Simulation summary

HSE06 run on MgCdZn2 (I4/mmm) finished: formation energy = 0.00 eV/atom